Relaxed structures from a DFT study of the aqueous cleavage of the Ga-P bond of GaCl2(H2O)-PH2 (a cluster model of GaP) by HF; 3 further explicit waters

They can include metastable forms and fragments. Learned potentials proposed many of the starting structures.

An intermediate (2 Cl, 1 F, 1 Ga, 11 H, 4 O and 1 P atoms, singlet), relaxed in B3LYP-D4 in a continuum of water:
20
pbc="F F F"
O 0.686 -1.017 0.202
Ga -1.01 -0.199 0.003
Cl -2.14 -0.507 -1.912
Cl -1.919 0.969 1.692
P -2.224 -2.316 0.956
F 2.395 0.065 1.45
O 1.46 0.94 -2.821
O -0.111 1.463 -0.727
O 1.532 2.591 1.034
H 1.631 -0.423 0.899
H 0.654 -1.951 0.459
H -1.994 -2.707 2.291
H -3.624 -2.168 0.968
H -2.102 -3.557 0.298
H 1.868 0.067 -2.7
H 0.954 0.861 -3.646
H 0.472 1.938 -0.063
H 0.465 1.274 -1.521
H 1.937 1.743 1.324
H 1.069 2.933 1.814
